r2SCAN run on hexagonal YbGaAl (P63/mmc) finished: electron occupation of the 4p subshell per gallium atom = 2.2, occupied Ga 4p band centre relative to E_F = -2.71 eV, electron occupation of the 3p subshell per aluminum atom = 1.9, occupied Al 3p band centre relative to E_F = -3.00 eV
r2SCAN run on orthorhombic Mg3IrBi (Pmma) finished: electron occupation of the 5d subshell per iridium atom = 8.8, occupied Ir 5d band centre relative to E_F = -2.06 eV, electron occupation of the 6s subshell per bismuth atom = 1.9, occupied Bi 6s band centre relative to E_F = -11.14 eV, electron occupation of the 6p subshell per bismuth atom = 4.2, occupied Bi 6p band centre relative to E_F = -2.89 eV